{"compound": "CaN₆Zr₅", "space_group": "C2/m", "method": "r²SCAN", "elastic stiffness C44 [GPa]": 178, "elastic stiffness C55 [GPa]": 176, "elastic stiffness C66 [GPa]": 163, "elastic stiffness C15 [GPa]": -21.9, "elastic stiffness C25 [GPa]": 24.3, "elastic stiffness C35 [GPa]": 1.5}
{"compound": "La₄N₅Y", "space_group": "I4", "method": "r²SCAN", "elastic stiffness C16 [GPa]": 22.2}